When MnCo2 (P-3m1, #164) is calculated with r2SCAN (remark: metallic, and in good metals electrons carry most of the heat), the Pugh's ductility index (B/G) is 1.93, the longitudinal acoustic velocity is 5.83 km s⁻¹, the shear sound velocity is 3.22 km s⁻¹, the v_m is 3.59 km s⁻¹, the Debye characteristic temperature is 469 K and the minimum lattice thermal conductivity is 1.3 W/(m·K).
We ran r2SCAN on Mg2Cu2In (C2/m) (remark: metallic, and in good metals electrons carry most of the heat) and found that its Pugh's ductility index (B/G) is 2.36, its longitudinal acoustic velocity is 4.56 km s⁻¹, its shear sound velocity is 2.37 km s⁻¹, its v_m is 2.65 km s⁻¹, its Debye characteristic temperature is 304 K and its minimum lattice thermal conductivity is 0.77 W/(m·K).